Formula, Symmetry, System, Theory, Remark, Result
CaMg₄N₄Sr, "P2₁/m, No. 11", Te_N, a hydrogen-like model (on r2SCAN's band mass), a hydrogen-like estimate, "HSE06 ionization energy of the deepest defect level, measured from the nearer band edge 0.01 eV; HSE06 tellurium donor ionization energy 0.01 eV"
Ba₃Be₂O₈Sr₃, "C2, No. 5", F_O, the study of a defect in HSE06 (with r2SCAN's lattice and size correction), -, "HSE06 ionization energy of the deepest defect level, measured from the nearer band edge 0.23 eV; dopant donor level below the CBM (HSE06) 0.23 eV"
GaNdO₄Sr, "Pnma, No. 62", Hf_Ga, a hydrogen-like model (on r2SCAN's band mass), a hydrogen-like estimate; 4f levels left out, "HSE06 ionization energy of the deepest defect level, measured from the nearer band edge 0.05 eV; HSE06 hafnium donor ionization energy 0.05 eV"
Cr₂Li₂O₇, "C2/c, No. 15", F_O, the study of a defect in HSE06 (on r2SCAN's structures), -, "HSE06 ionization energy of the deepest defect level, measured from the nearer band edge 1.62 eV; dopant donor level below the CBM (HSE06) 2.19 eV"
As₃NSn₂Zn₂, "C2, No. 5", Al_Zn, a hydrogen-like model (on r2SCAN's band mass), a hydrogen-like estimate, "HSE06 ionization energy of the deepest defect level, measured from the nearer band edge 0.00 eV; HSE06 aluminum donor ionization energy 0.00 eV"
beta′-MoO3, P21/c, interstitial H, the study of a defect in HSE06 (with r2SCAN's lattice and size correction), -, "HSE06 ionization energy of the deepest defect level, measured from the nearer band edge 0.02 eV; depth of the hydrogen interstitial donor level below the conduction band edge, from HSE06 0.02 eV; E_f(H_i⁺, EF = E_VBM) from HSE06 referenced to H₂(g) -2.57 eV"
Bi₂OSr₄, "I4mm, No. 107", Se_Bi, a hydrogen-like model (on r2SCAN+rVV10's band mass), a hydrogen-like estimate, "HSE06 ionization energy of the deepest defect level, measured from the nearer band edge 0.01 eV; HSE06 selenium donor ionization energy 0.01 eV"
CdMgS₂, "R-3m, No. 166", Cl_S, a hydrogen-like model (on r2SCAN+rVV10's band mass), a hydrogen-like estimate, "HSE06 ionization energy of the deepest defect level, measured from the nearer band edge 0.01 eV; HSE06 chlorine donor ionization energy 0.01 eV"
Ac₄S₄SeTe, "P2₁/m, No. 11", Br_S, a hydrogen-like model (on r2SCAN+rVV10's band mass), a hydrogen-like estimate, "HSE06 ionization energy of the deepest defect level, measured from the nearer band edge 0.03 eV; HSE06 bromine donor ionization energy 0.03 eV"
Bi₂Ge₂S₅, "P-3m1, No. 164", F_S, a hydrogen-like model (on r2SCAN+rVV10's band mass), a hydrogen-like estimate, "HSE06 ionization energy of the deepest defect level, measured from the nearer band edge 0.00 eV; HSE06 fluorine donor ionization energy 0.00 eV"
Ga₂GeSe, "I-42d, No. 122", Sn_Ga, a hydrogen-like model (on r2SCAN's band mass), a hydrogen-like estimate, "HSE06 ionization energy of the deepest defect level, measured from the nearer band edge 0.00 eV; HSE06 tin donor ionization energy 0.00 eV"
Al₅BiMg₃Te₉, "Pm, No. 6", Br_Te, a hydrogen-like model (on r2SCAN+rVV10's band mass), a hydrogen-like estimate, "HSE06 ionization energy of the deepest defect level, measured from the nearer band edge 0.03 eV; HSE06 bromine donor ionization energy 0.03 eV"
Li₇O₆Ta, "R3, No. 146", F_O, the study of a defect in HSE06 (with r2SCAN's lattice and size correction), -, "HSE06 ionization energy of the deepest defect level, measured from the nearer band edge 0.99 eV; dopant donor level below the CBM (HSE06) 0.99 eV"
InSb, -, Zr_In, a hydrogen-like model (on r2SCAN+rVV10's band mass), a hydrogen-like estimate, "HSE06 ionization energy of the deepest defect level, measured from the nearer band edge 0.00 eV; HSE06 zirconium donor ionization energy 0.00 eV"
AsBa₃Bi, "P2₁/c, No. 14", Se_As, a hydrogen-like model (on r2SCAN+rVV10's band mass), a hydrogen-like estimate, "HSE06 ionization energy of the deepest defect level, measured from the nearer band edge 0.01 eV; HSE06 selenium donor ionization energy 0.01 eV"
CsErS₂, "P6₃/mmc, No. 194", Ba_Cs, a hydrogen-like model (on r2SCAN+rVV10's band mass), a hydrogen-like estimate; 4f levels left out, "HSE06 ionization energy of the deepest defect level, measured from the nearer band edge 0.05 eV; dopant donor level below the CBM (HSE06) 0.05 eV"